We ran r2SCAN on LuVN2 (space group P63/mmc) and found that its bulk modulus is 248 GPa.
We ran PBEsol+SOC on intermetallic RhNi4 (space group I4/mmm) and found that its net magnetic moment μ is 0.65 μB/atom.
We ran rVV10 on SiF4 (space group I-43m) and found that its bulk modulus is 12 GPa.
We ran GW (G0W0@r²SCAN) on calcium aluminum arsenide (CaAl2As2) (space group P63/mmc) (cell parameters taken from CaTl2As2) and found that its calculated energy gap is 0.53 eV.
When SiO2 (space group Ama2) (at a pressure of 16 GPa) is calculated with r2SCAN, the directionally averaged hole effective mass (harmonic mean) is 2.881 mₑ.
We ran mBEEF on RuPtAl2 (space group Pmmm) (P4/mmm order with 33% unlike pairs) and found that its N(E) within ~0.4 eV of EF is 0.216 states/eV per atom.
When Hf3SnS7Se (space group P3m1) is calculated with LDA, the average electron effective mass is 0.50 mₑ.
We ran HSE06 on hexagonal perovskite BaNiO3 ((0001) plane strained biaxially by +2%, remaining dimensions unchanged) and found that its calculated minimum direct energy gap is 3.224 eV, its directionally averaged hole effective mass (harmonic mean) is 5.675 mₑ and its mean in-plane stress (negative in compression) is 4.131 GPa.
We ran r2SCAN on tantalum tin selenide (Ta2SnSe4) (space group Imm2) and found that its unit-cell parameter a is 3.456 Å, its unit-cell parameter b is 16.01 Å, its c-axis lattice parameter is 6.068 Å, its crystallographic density Dx is 7.880 g cm⁻³ and its mean nearest-neighbour (NN) spacing is 2.632 Å.
We ran MACE-MPA-0 (machine-learned potential) on manganese iron nitride (MnFe3N4) (space group Amm2) and found that its mean atomic volume is 9.7 A^3/atom.
When SnGeCSi5 (space group P222) is calculated with r2SCAN, the unit-cell parameter a is 5.266 Å, the unit-cell parameter b is 5.355 Å, the c-axis lattice parameter is 5.383 Å, the crystallographic density Dx is 3.761 g cm⁻³, the mean nearest-neighbour (NN) spacing is 2.175 Å and the d_min(Si–first shell) is 2.027 Å.
When magnesium cerium palladium phosphide (MgCePd2P2) (space group P-3m1) is calculated with HSE06, the mean atomic volume is 17.1 A^3/atom.
We ran r²SCAN+D3(BJ) on C4H4AlI3N2 (space group P-1) and found that its E_form is -0.34 eV per atom.
When strontium tin oxide (Sr2SnO4) (space group P21/c) is calculated with r2SCAN, the E_form is -2.55 eV per atom.
We ran BEEF-vdW on magnesium scandium oxide (Mg2Sc6O) (space group Fm-3m) (-2.4% equibiaxial strain in (001)) and found that its N(E) within ~0.2 eV of EF is 1.118 states/eV per atom, its E_strained − E_unstrained is 8.553 meV per atom and its mean in-plane stress (negative in compression) is -2.784 GPa.
We ran PET-OMat-S (machine-learned potential) on ordered In0.75Al0.25Sb (space group Pc) and found that its mean atomic volume is 34.9 A^3/atom.